DFT results

SiGe (space group F-43m), recoiling Si atom, bonded to 4 Ge, 144-atom cell at 0 K, kicked along [-1 -0.72 0.65], 11° from pointing at a bonded neighbour, on a line that passes 0.5 Å from the Ge atom 2.4 Å ahead, one trajectory after a recoil of 20.6 eV; r²SCAN molecular dynamics; number of surviving Ge vacancies 0.00; number of surviving Si vacancies 1; number of displaced atoms remaining (interstitial, off-site or antisite) 2; like-atom replacement count 0.00; final displacement of the primary knock-on atom 2.1 angstrom